Calculated properties

Q: What does HSE give for an oxygen substitutional in silicon (remark: further charges may be stable)?
A: The transition level above valence band (0/-1) is 0.89 eV and the transition level below conduction band (0/-1) is 0.26 eV.
When Si (Fd-3m) is measured, the defect level above the valence band is 0.41 eV (for O, acceptor) and the defect level below the conduction band is 0.16 eV (for O, acceptor (-/0), off-centre substitutional site).

Task: estimate the r²SCAN with HSE06 band edges result for an aluminum antisite on the zinc site in zinc aluminate spinel.
Answer: transition level above valence band (+1/0) 5.92 eV

Task: estimate the HSE result for Se vacancy in As2Te2Se (R-3m) (remark: further charges may be stable).
Answer: transition level above valence band (+2/0) 0.56 eV and transition level below conduction band (+2/0) 0.26 eV

Task: estimate the HSE result for a chromium dopant on a gallium site in chalcopyrite-ordered GaSb$_{0.5}$As$_{0.5}$.
Answer: transition level above valence band (0/-1) 0.42 eV and transition level below conduction band (0/-1) 0.65 eV

Task: estimate the r²SCAN with HSE06 band edges result for a chromium dopant on a hafnium site in Hf$_3$GeO$_8$ (No. 215).
Answer: transition level above valence band (+2/+1) 0.95 eV and transition level below conduction band (+2/+1) 5.16 eV

Task: estimate the r²SCAN with HSE06 band edges result for a tungsten dopant on a zirconium site in ordered Hf$_{0.5}$Zr$_{0.5}$O$_2$ (No. 65) (remark: further charges may be stable).
Answer: transition level above valence band (+2/+1) 3.21 eV, transition level below conduction band (+2/+1) 2.08 eV, transition level above valence band (+1/0) 3.69 eV, transition level below conduction band (+1/0) 1.61 eV, transition level above valence band (0/-1) 4.12 eV and transition level below conduction band (0/-1) 1.17 eV

Q: What does PBE0 give for a silicon dopant on an aluminum site next to a nitrogen dopant on an oxygen site in rhombohedral perovskite lanthanum aluminate (remark: N_O–Si_Al(+5) may not be converged)?
A: The transition level above valence band (+5/+4) is 0.58 eV.

Q: What does r²SCAN with HSE06 band edges give for an iron dopant on a scandium site in Al$_4$Sc$_2$Sr$_6$O$_{15}$ (No. 5)?
A: The transition level above valence band (+2/+1) is 0.57 eV.

Task: estimate the DD-RSH-CAM result for an arsenic antisite on the sulfur site in In$_2$AgAsS$_2$ (No. 119).
Answer: transition level above valence band (0/-1) 0.92 eV and transition level below conduction band (0/-1) 0.08 eV

Q: What does HSE give for a fluorine dopant on a selenium site in roterbärite (PdCuBiSe$_3$) (on the 4a site, fractional coordinates 0.23, 0.13, 0.91)?
A: The transition level above valence band (+1/-1) is 0.69 eV and the transition level below conduction band (+1/-1) is 0.31 eV.

Q: What does r²SCAN with HSE06 band edges give for a bromine dopant on an oxygen site in indium gallium zinc oxide (No. 160) (on the 3a site, fractional coordinates 0, 0, 0.36) (remark: further charges may be stable)?
A: The transition level above valence band (+1/0) is 2.98 eV and the transition level below conduction band (+1/0) is 0.03 eV.

Task: estimate the DD-RSH-CAM result for an arsenic antisite on the indium site in indium arsenide (remark: further charges may be stable).
Answer: transition level above valence band (+2/+1) 0.32 eV and transition level below conduction band (+2/+1) 0.15 eV